First-principles data

- InGaZnO₄ in the amorphous phase, O atom (bonded to 1 In and 3 Zn; 3.09 Å from the defect) at an O vacancy holding two H (charge +2; as one H on metal and a hydroxyl; the missing O was bonded to 2 In and 1 Zn; nearest metals In at 2.0 Å, In at 2.3 Å, Zn at 2.7 Å, Ga at 3.4 Å and Ga at 3.6 Å): r2SCAN meta-GGA (remark: such values missed their lab check; a learned potential made the glass; the structure isn't a minimum in HSE06) ¹⁷O quadrupole coupling C_Q (eQV_zz/h) -0.98 MHz, asymmetry parameter η of the electric field gradient tensor 0.43